Calculated properties

a mean-field microkinetic model on optB88-vdW//rev-vdW-DF2 (worse than guessing on published processes) run on thermal Mo ALD on Mo(110) with Mo((CH3)3CN)2Cl2 as the precursor and then H2O2 as the co-reactant, doses: 10 Pa for 2 s then 100 Pa for 10 s, with 5 s purges (remark: this model missed its lab check; the model has no sink for the precursor's carbon, so any that stays limits growth; saturation is unsure, as dense layers rebuild the surface; no growth of Mo, with solid C favoured; that may be false, as this functional puts deposition too far uphill) finished: net Mo growth per cycle at 100 °C = 0.00 atoms/nm²